Computed values

compound  system  functional  remark  result
the reaction SiH3CH3* → CH3* + SiH3* on Ni/Si-terminated NiSi(111) precovered with 1.9 Me-amd per nm²  1.54 nm² cell, Me-amd: N,N'-dimethylacetamidinate  RPBE//rev-vdW-DF2  the layer rearranges into a higher form than its reference, and a lower one may exist; the barrier may be too high, as the path starts above the reactants' lowest state; the search may have missed a lower arrangement of the layer; only an estimate, as no saddle converged  reverse activation barrier from the separately adsorbed products 3.36 eV
reaction Si3H8* → SiH3SiH2* + SiH3* on Co/Si-terminated CoSi(100) precovered with 3.2 Me-amd per nm²  1.56 nm² cell, Me-amd: N,N'-dimethylacetamidinate  RPBE//rev-vdW-DF2  the layer has a lower arrangement that the search missed; the barrier may be far too high, as the path may not begin at the reactant's lowest pose; the barrier may be too low, as DFT didn't follow the whole path  reverse activation barrier from the separately adsorbed products 3.51 eV; energy of the transition state relative to the gas-phase reactant 4.31 eV
bond scission SiH2Cl2* → SiH2Cl* + Cl* on the δ-Ni2Si(100) slab (b < a < c) terminated in Ni and precovered with 22.9 Ni per nm²  supercell area of 1.05 nm²  rev-vdW-DF2  this method missed its lab check on clean surfaces' barriers; the path may rise further; only an estimate, as no saddle converged; further bonds break past the saddle  reverse activation barrier from the separately adsorbed products 2.22 eV; energy of the transition state relative to the gas-phase reactant -0.93 eV
Si2H6* + F* → SiH3SiH2* + HF* at the Si-terminated (10-12) facet of TaSi2 with 15.7 F per nm² already preadsorbed  supercell area of 1.53 nm²  optB88-vdW//rev-vdW-DF2  the same calculation in rev-vdW-DF2 missed its lab check on clean surfaces' barriers; the surface itself rearranges; the layer rearranges into a lower form than its reference; an adsorbed state may be short-lived; the layer has a lower arrangement that the search missed; the search may have missed a lower arrangement of the layer; may include a further rebuilding of the surface  reverse activation barrier from the separately adsorbed products 1.65 eV
CH3CH2OH* → CH2CH2OH* + H* on Mo(110) precovered with 1.7 C6H6/nm²  supercell area of 1.75 nm²  RPBE//rev-vdW-DF2  -  reverse activation barrier from the separately adsorbed products 1.02 eV
reaction Ru(dmpd)* → Ru* + dmpd* on Ru(10-15) precovered with 13.3 O per nm²  1.35 nm² cell, dmpd: 2,4-dimethylpentadienyl  optB88-vdW//rev-vdW-DF2  the same calculation in rev-vdW-DF2 missed its lab check on clean surfaces' barriers; the layer rearranges into a higher form than its reference, and a lower one may exist; the surface itself rearranges; the search may have missed a lower arrangement of the layer; only an estimate, as no saddle converged  reverse activation barrier from the separately adsorbed products 2.01 eV
HI(ads) → H(ads) + I(ads) on CoSi2(111) (Si termination) with 7.2 I nm⁻² preadsorbed  supercell area of 1.12 nm²  RPBE//rev-vdW-DF2  -  reverse activation barrier from the separately adsorbed products 0.62 eV; energy of the transition state relative to the gas-phase reactant 0.45 eV
bond scission SiH3Cl* → SiH2Cl* + H* on Ru/Si-terminated CsCl-structure RuSi(110) bearing 6.2 coadsorbed CO per nm²  supercell area of 0.97 nm²  rev-vdW-DF2  this method missed its lab check on clean surfaces' barriers  reverse activation barrier from the separately adsorbed products 0.95 eV; energy of the transition state relative to the gas-phase reactant -0.41 eV; energy of the transition state less that on the clean surface, both relative to the gas 0.95 eV
reaction SiH3CH3* → SiH2CH3* + H* on Si-terminated IrSi(011) (axes b < a < c) precovered with 4.4 PF3 per nm²  supercell area of 1.57 nm²  RPBE//rev-vdW-DF2  -  reverse activation barrier from the separately adsorbed products 0.60 eV
reaction N2H4* → 2 NH2* on Ir(111) precovered with 1.9 hfac per nm²  1.61 nm² cell, hfac: hexafluoroacetylacetonate  optB88-vdW//rev-vdW-DF2  the same calculation in rev-vdW-DF2 missed its lab check on clean surfaces' barriers; the layer rearranges into a higher form than its reference, and a lower one may exist; the barrier may be too low, as DFT didn't follow the whole path  reverse activation barrier from the separately adsorbed products 1.13 eV
the reaction Si2H6* + Cl* → SiH3SiH2* + HCl* on Si-terminated PtSi(011) (axes b < a < c) precovered with 6.3 Cl per nm²  1.58 nm² cell  r2SCAN+rVV10//rev-vdW-DF2  the same calculation in rev-vdW-DF2 missed its lab check on clean surfaces' barriers; the barrier may be too high, as the path starts above the reactants' lowest state; the surface itself rearranges; the layer rearranges into a higher form than its reference, and a lower one may exist  reverse activation barrier from the separately adsorbed products 1.51 eV
Si2H6(ads) → SiH3SiH2(ads) + H(ads) on Me-amd-precovered (2.5 nm⁻²) Rh(111)  1.57 nm² cell, Me-amd: N,N'-dimethylacetamidinate  optB88-vdW//rev-vdW-DF2  the same calculation in rev-vdW-DF2 missed its lab check on clean surfaces' barriers; an adsorbate has partly split; the saddle has no imaginary mode on a rigid slab; the saddle is mainly another motion than the bond's breaking; further bonds break past the saddle  reverse activation barrier from the separately adsorbed products 3.95 eV
SiH2I2* → SiHI2* + H* on O-precovered, Si-terminated tetragonal WSi2(112) (12.9 O/nm²)  supercell area of 1.24 nm²  optB88-vdW//rev-vdW-DF2  the same calculation in rev-vdW-DF2 missed its lab check on clean surfaces' barriers; the surface itself rearranges; may include a further rebuilding of the surface  reverse activation barrier from the separately adsorbed products 1.56 eV; energy of the transition state relative to the gas-phase reactant 0.37 eV
the reaction MoBr2* → MoBr* + Br* on Si-terminated tetragonal MoSi2(112) precovered with 12.1 O per nm²  1.24 nm² cell  r2SCAN+rVV10//rev-vdW-DF2  the same calculation in rev-vdW-DF2 missed its lab check on clean surfaces' barriers; the surface itself rearranges; the layer rearranges into a higher form than its reference, and a lower one may exist; the layer has a lower arrangement that the search missed; the saddle has no imaginary mode on a rigid slab; may include a further rebuilding of the surface  reverse activation barrier from the separately adsorbed products 1.57 eV
the reaction CuCl* → Cu* + Cl* on Al-terminated θ-CuAl2(001) precovered with 6.2 C2H5 per nm²  1.46 nm² cell  r2SCAN+rVV10//rev-vdW-DF2  the same calculation in rev-vdW-DF2 missed its lab check on clean surfaces' barriers; the surface itself rearranges; the layer rearranges into a lower form than its reference; an adsorbed atom has sunk below the surface; the layer has a lower arrangement that the search missed  reverse activation barrier from the separately adsorbed products 1.47 eV
the reaction SiH3CH3* → SiH2CH3* + H* on Si-terminated MnP-type RhSi(011) (axes b < a < c) precovered with 12.6 Si per nm²  1.58 nm² cell  RPBE//rev-vdW-DF2  the search may have missed a lower arrangement of the layer  reverse activation barrier from the separately adsorbed products 1.46 eV; energy of the transition state relative to the gas-phase reactant 0.89 eV
reaction MoO* → Mo* + O* on Si-terminated Mo3Si(110) precovered with 14.8 Si per nm²  supercell area of 1.35 nm²  RPBE//rev-vdW-DF2  the surface itself rearranges; the layer has a lower arrangement that the search missed; the barrier may be too high, as the path starts above the reactants' lowest state; the saddle has no imaginary mode on a rigid slab; a lower path, on which other bonds change too, may exist  reverse activation barrier from the separately adsorbed products 1.25 eV
Rh(C2H4)2* → Rh(C2H4)* + C2H4* step on a mixed Al/Rh-terminated RhAl(110) slab carrying 5.9 co-adsorbed AlCl per nm²  supercell area of 1.01 nm²  optB88-vdW//rev-vdW-DF2  the same calculation in rev-vdW-DF2 missed its lab check on clean surfaces' barriers; an adsorbed state may be short-lived; the barrier may be too high, as the path starts above the reactants' lowest state; the layer rearranges into a higher form than its reference, and a lower one may exist; the barrier may be too low, as DFT didn't follow the whole path  reverse activation barrier from the separately adsorbed products 3.28 eV
the reaction NiCl2* + H* → NiCl* + HCl* on Si-terminated NiSi2(111) precovered with 7.8 H per nm²  1.15 nm² cell  RPBE//rev-vdW-DF2  an adsorbed state may be short-lived; the layer rearranges into a higher form than its reference, and a lower one may exist  reverse activation barrier from the separately adsorbed products 0.98 eV
the reaction HF* → F* + H* on Al-terminated Al3Ti(110) precovered with 15.0 F per nm²  1.4 nm² cell  r2SCAN+rVV10//rev-vdW-DF2  the same calculation in rev-vdW-DF2 missed its lab check on clean surfaces' barriers; the surface itself rearranges; the layer rearranges into a higher form than its reference, and a lower one may exist; an adsorbed state may be short-lived; the layer has a lower arrangement that the search missed; the barrier may be too high, as the path starts above the reactants' lowest state; counts from the reactant's rearranged layer; the top may be too high, as its layer is in a higher form than the reactant's; may include a further rebuilding of the surface; a lower path, on which other bonds change too, may exist; the saddle is mainly another motion than the bond's breaking  reverse activation barrier from the separately adsorbed products 3.55 eV
AlH(CH3)2* → AlH(CH3)* + CH3* step on a mixed Al/Ir-terminated IrAl(110) slab carrying 2.9 co-adsorbed CH2CHCH2 per nm²  supercell area of 1.02 nm²  RPBE//rev-vdW-DF2  a bond is so stretched that an adsorbate may be little more than its pieces; the barrier may be far too high, as the path may not begin at the reactant's lowest pose  reverse activation barrier from the separately adsorbed products 1.62 eV
reaction Ti(cyclo[CCHCHCHCH])* → Ti* + cyclo[CCHCHCHCH]* on Al-terminated γ-TiAl(110) precovered with 15.3 Al per nm²  supercell area of 1.37 nm²  rev-vdW-DF2  this method missed its lab check on clean surfaces' barriers; the barrier may be far too high, as the path may not begin at the reactant's lowest pose; only an estimate, as no saddle converged  reverse activation barrier from the separately adsorbed products 0.21 eV; energy of the transition state less that on the clean surface, both relative to the gas -0.62 eV
splitting of AlH(CH3)2* into AlH(CH3)* and CH3* on the aluminum-terminated (110) face of Al3Ta already carrying 17.9 adsorbed tantalum atoms per square nanometer  supercell area of 1.4 nm²  RPBE//rev-vdW-DF2  an adsorbed state may be short-lived; the barrier may be too high, as the path starts above the reactants' lowest state; further bonds break past the saddle  reverse activation barrier from the separately adsorbed products 0.95 eV
SiH2Cl2* → SiH2Cl* + Cl* step on Si-terminated NbSi2(10-12) at a CH3 precoverage of 7.8 nm⁻²  supercell area of 1.53 nm²  RPBE//rev-vdW-DF2  the surface itself rearranges; the layer rearranges into a higher form than its reference, and a lower one may exist; may include a further rebuilding of the surface  reverse activation barrier from the separately adsorbed products 1.35 eV